{"compound": "Zn2SnO4", "space_group": "P4122", "system": "La on Sn's site", "method": "DD-RSH-CAM", "minimum La–O interatomic distance in charge state +1 [Å]": 2.31, "distance of the La atom from the lattice site, charge +1 [Å]": 0.16, "minimum La–O interatomic distance in charge state 0 [Å]": 2.23, "distance of the La atom from the lattice site, charge 0 [Å]": 0.21, "minimum La–O interatomic distance in charge state -1 [Å]": 2.25, "distance of the La atom from the lattice site, charge -1 [Å]": 0.24}